Cd on C's site in 3C-SiC (F-43m) (charge +4, no free-carrier scattering, 1e20 defects/cm³) was studied in HSE06 (partly with r2SCAN force constants) + T-matrix and Boltzmann transport (remark: the same calculation in r2SCAN missed its lab check on dopants that give free carriers; the defect's scattering is probably a little low; from a small supercell, whose images affect the defect strongly; rough, as an atom is too loosely held to be harmonic), where its κ_L (300 K, defect IFC perturbation only) equals 223 W m-1 K-1.